HfWMn4 (space group F-43m) was studied in OFR2 (remark: doubtful: the average over energy may be far from the value at the Fermi level itself, and can even change the other way), where its density of states within about 0.2 eV of the Fermi level equals 1.556 states/eV per atom.